DFT results

HSE06+D3(BJ) gives a W vacancy near the interface of a-HfO$_{2}$ on single-layer WS$_{2}$ (in monolayer WS$_{2}$, 3.1 Å from interface 2, coordinated by 6 S) (remark: one site in one model; the carrier is trapped on other atoms nearby; not converged with the cell's size; this method missed its lab check) an ε$_{vert}$(+2 → +1) − E$_{VBM}$(monolayer WS$_{2}$) of 0.81 eV, a relaxation energy after the vertical transition from charge +2 to +1 of 0.17 eV, an ε$_{vert}$(+1 → +2) − E$_{VBM}$(monolayer WS$_{2}$) of 0.35 eV, a relaxation energy after the vertical transition from charge +1 to +2 of 0.29 eV and a configuration coordinate displacement ΔQ for the +2/+1 transition of 2.0 amu^½ Å.